According to r2SCAN ΔSCF on r2SCAN+rVV10 geometries, a surface Rh atom (bonded to H and 9 Rh, and to S of the adsorbate; 0.1 Å above the adsorbate-free surface's top heavy atom) beside reacted MeSH (split into CH3S (on Rh) and H (on Rh)) on adsorbate-free Rh(111) (coverage 1.01 per nm²) (remark: its lab check passed, but had no case like this; other products may be lower) has a binding energy of the Rh 3d5/2 photoemission line (zero at the Fermi level, calibrated using one measured line) of 307.11 eV, a Rh 3d5/2 BE shift from the substrate signal of -0.11 eV, an initial-state term of ΔEB(Rh 3d5/2) relative to the substrate line of -0.31 eV and a ΔBE_final(Rh 3d5/2) vs. substrate peak of 0.20 eV.